Calculated properties

When an H atom (of a hydroxyl; nearest O at 1.004 and 1.61 Å; its O has Ga at 1.83 Å (which has 4 O), In at 2.16 Å (6 O)) at interstitial H (charge +1; as a hydroxyl; nearest metals Ga at 2.3 Å, Ga at 2.5 Å, Ga at 2.6 Å, In at 2.7 Å and In at 3.5 Å) in amorphous In-Ga-Zn oxide (In:Ga:Zn = 2:2:1) is calculated with LAK on r2SCAN geometries (remark: such values missed their lab check, which had only other elements; a learned potential made the glass; includes a lasting rearrangement of the glass), the ²H QCC (C_Q) is 0.177 MHz and the EFG tensor asymmetry is 0.09.